Computed values

Sc₆PtAu₅ [No. 71] by r2SCAN => hyperbolic bandwidth 0.00 eV, ⟨ε_2^inter⟩ (800–2500 nm) 18
Ba₂Au₄AlSi₃ [No. 115] by r2SCAN => hyperbolic bandwidth 0.00 eV, ⟨ε_2^inter⟩ (800–2500 nm) 24
ScHf₃Pd₄ [No. 6] by r2SCAN => hyperbolic bandwidth 0.00 eV, ⟨ε_2^inter⟩ (800–2500 nm) 39
Sc₂Cu₂In [No. 136] by r2SCAN => hyperbolic bandwidth 0.00 eV, ⟨ε_2^inter⟩ (800–2500 nm) 36
YPdCuGe₂ [No. 119] by r2SCAN => hyperbolic bandwidth 0.00 eV, ⟨ε_2^inter⟩ (800–2500 nm) 20
YbCo2Si2 [I4/mmm] by r2SCAN => hyperbolic bandwidth 0.00 eV, ⟨ε_2^inter⟩ (800–2500 nm) 35
TaNb₄Au [No. 10] by r2SCAN => hyperbolic bandwidth 0.00 eV, ⟨ε_2^inter⟩ (800–2500 nm) 62
Ta₂Nb₁₀RuAu₃ [No. 47] by r2SCAN => hyperbolic bandwidth 0.00 eV, ⟨ε_2^inter⟩ (800–2500 nm) 71
Nb₁₂PtZn₃ [No. 47] by r2SCAN => hyperbolic bandwidth 0.00 eV, ⟨ε_2^inter⟩ (800–2500 nm) 65
PdZn3 [I4/mmm] by r2SCAN => hyperbolic bandwidth 0.00 eV, ⟨ε_2^inter⟩ (800–2500 nm) 29
CaLaRhCu [No. 38] by r2SCAN => hyperbolic bandwidth 0.00 eV, ⟨ε_2^inter⟩ (800–2500 nm) 28
La₂Zn₂Al [No. 12] by r2SCAN => hyperbolic bandwidth 0.00 eV, ⟨ε_2^inter⟩ (800–2500 nm) 44
Sc₂MgRh₃ [No. 123] by r2SCAN => hyperbolic bandwidth 0.00 eV, ⟨ε_2^inter⟩ (800–2500 nm) 37
BaSn₆Bi₂ [No. 12] by r2SCAN+rVV10 => hyperbolic bandwidth 0.00 eV, ⟨ε_2^inter⟩ (800–2500 nm) 47
HfNb3 [Immm] by r2SCAN => hyperbolic bandwidth 0.00 eV, ⟨ε_2^inter⟩ (800–2500 nm) 49
AuSn3Se2 [I4/mmm] by r2SCAN+rVV10 => hyperbolic bandwidth 0.00 eV, ⟨ε_2^inter⟩ (800–2500 nm) 30
Au₃In₂Sn₂ [No. 12] by r2SCAN => hyperbolic bandwidth 0.00 eV, ⟨ε_2^inter⟩ (800–2500 nm) 50
Zr4PtCu [Cmmm] by r2SCAN => hyperbolic bandwidth 0.00 eV, ⟨ε_2^inter⟩ (800–2500 nm) 47
BaPdScS3 [Cmcm] by r2SCAN => hyperbolic bandwidth 0.30 eV, ⟨ε_2^inter⟩ (800–2500 nm) 5.1
Y₆RhPt₅ [No. 71] by r2SCAN => hyperbolic bandwidth 0.00 eV, ⟨ε_2^inter⟩ (800–2500 nm) 9.8
La₂MgAl₂ [No. 65] by r2SCAN => hyperbolic bandwidth 0.00 eV, ⟨ε_2^inter⟩ (800–2500 nm) 27
LaRhCuZn [No. 160] by r2SCAN => hyperbolic bandwidth 0.00 eV, ⟨ε_2^inter⟩ (800–2500 nm) 38
Li2Au4AlSn [R-3m] by r2SCAN => hyperbolic bandwidth 0.00 eV, ⟨ε_2^inter⟩ (800–2500 nm) 39
Mg₄IrPt₂ [No. 166] by r2SCAN => hyperbolic bandwidth 0.00 eV, ⟨ε_2^inter⟩ (800–2500 nm) 44